{"formula": "orthorhombic ZnMgSe2", "sg": "Pna21", "xc": "r2SCAN+rVV10 shifted to the HSE06 gap", "refractive index at long wavelengths": 2.26, "electronic permittivity": 5.12, "refractive index at 589 nm": 2.37, "birefringence at long wavelengths": 0.017, "birefringence at 589 nm": 0.020, "Abbe number": 15}
{"formula": "trigonal GaSiTe3", "sg": "P-31m", "xc": "r2SCAN+rVV10 shifted to the HSE06 gap", "refractive index at long wavelengths": 3.61, "electronic permittivity": 13.1, "refractive index at 589 nm": 3.85, "birefringence at long wavelengths": 0.539, "birefringence at 589 nm": 0.818, "onset of direct absorption at 1 per μm [eV]": 1.16}